Simulation summary

formula, symmetry, case, functional, remark, result, lab value
RuIn3, P42/mnm, -, SevenNet-0 (machine-learned potential), -, volume 23.2 Å³ per atom, -
KRuO3, R-3, +3% biaxial strain in the (0001) plane, GGA-PBEsol, -, volume 14.9 Å³ per atom, -
CaPb2Te3, I4/mmm, -, HSE, -, calculated smallest direct gap 1.593 eV, -
ZrSe2 (zirconium diselenide), P4/nmm, at the lattice parameters of PuSe2, HISS, -, calculated band gap 0.00 eV, unstrained ZrSe2 (P-3m1): band gap 1.2 eV
ZrSnPtS6, P3m1, -, rev-vdW-DF2, -, hole mass (harmonic mean over directions) 1.322 m_e, -
Cu5Co2Ni5, C2/m, -, GGA-PBEsol, -, density of states within about 0.4 eV of the Fermi level 1.093 states/eV per atom; spin polarisation near the Fermi level -53.49 %; largest spin moment on one atom 1.731 μB, -
Rb2SBr4, I4/mmm, -, r²SCAN, -, mean electron mass 0.72 electron masses, -
CoAlGe, I-4m2, -, r²SCAN, doubtful, energy relative to the P4/nmm order -49.32 meV/atom, -
PbGe2Si3N8, Pm, -, GGA-PBEsol, doubtful, hole mass (harmonic mean over directions) 1.922 m_e, -
Hf2Zr2Al3, P6/mmm, "biaxial ε_∥ = +1%, (0001) plane", DFT-LDA, -, density of states within about 0.2 eV of the Fermi level 0.534 states/eV per atom, -
ZrSiTe (zirconium silicon telluride), -, "sheet, ε = +3% along the shortest lattice translation, zero transverse strain", r²SCAN, -, calculated band gap 0.00 eV, -
BeAu2F4, I-42m, -, OFR2, -, reflectance at 589 nm 13.63 %; refractive index at 589 nm 2.119; extinction coefficient at 589 nm 0.293; refractive index at 193 nm 1.553; extinction coefficient at 193 nm 0.692, -
Cs2CrClBr5, I4mm, "+2.4% biaxial strain in (001), no Poisson relaxation", HSE, -, largest spin moment on one atom 3.036 μB, -
SnZrSe2Te2, Cm, -, r2SCAN+D3(BJ), -, density of states within about 0.2 eV of the Fermi level 0.237 states/eV per atom, -
Al2NP, R3m, "biaxial ε_∥ = +0.8%, (10-10) plane", r2SCAN+D3(BJ), -, reflectance at 589 nm 22.63 %; refractive index at 589 nm 2.812; extinction coefficient at 589 nm 0.078; refractive index at 193 nm 2.487; extinction coefficient at 193 nm 2.513, -
Cs3TiF6, I4/mmm, -, r²SCAN, -, volume 21.9 Å³ per atom, -